With DFT-HSE06, we obtain for H interstitial near the interfaces of HfO2 on SiO2 on Si(001) (1.3 Å into the amorphous SiO2 from interface 1, the upper (001) face of Si against SiO2, bonded to 1 Si at charge +1, bonded to 1 Si at charge -1) (remark: one site in one model; its rebonding leaves an atom further out short of a bond; not converged with the cell's size; this method missed its lab check) a thermodynamic charge-state transition energy (+1/-1) from the top of the silicon valence band of 0.22 eV, a (+1/-1) charge transition level below the CBM of Si of 0.91 eV, an E(+1/-1) − EV, with EV of amorphous SiO2 of 4.08 eV, an E_CBM(a-SiO2) − ε(+1/-1) of 3.39 eV, an E(+1/-1) − EV, with EV of amorphous HfO2 of 3.41 eV and an E_CBM(a-HfO2) − ε(+1/-1) of 2.14 eV.

Calculations on interstitial oxygen near the SiO2/Si(111) heterointerface (0.7 Å into the Si from interface 2, bonded to 2 Si at charge 0, bonded to 2 Si at charge -2) with HISS (remark: one site in one model; one charge is only metastable; its rebonding leaves an atom further out short of a bond; the defect moves or rebonds away from this site; its depth differs with its charge; the same calculation in HSE06 missed its lab check) yield a thermodynamic charge-state transition energy (0/-1) from the top of the silicon valence band of 3.75 eV and a thermodynamic charge-state transition energy (0/-2) from the top of the silicon valence band of 2.73 eV.